r²SCAN+rVV10 predicts that a (001)-oriented surface of MgRu2O8 [No. 1] (outermost layer O, subsurface O and Ru, from the bulk band edges) has an electron affinity of 6.14 eV.